DFT results

compound & method & minimum adatom–Ru distance in the ground-state adsorption geometry [Å] & perpendicular height over the clean surface's highest atom, in the most favorable site [Å] & q$_{Bader}$ at the most stable adsorption site [e] & Hirshfeld spin moment (absolute value) of the adsorbed atom at its global-minimum adsorption site [μB] & E(hcp) − E(fcc) [eV] \\
\hline
one adsorbed Ir atom on a (0001)-oriented Ru substrate compressed by 3% along both in-plane directions & r²SCAN+rVV10 & 2.42 & 1.88 & -0.32 & 0.00 & -0.282 \\